{"compound": "RbAuI₃", "space_group": "C2/m", "method": "r²SCAN+rVV10, corrected for spin-orbit coupling", "formation energy from the elements [eV per atom]": -0.74}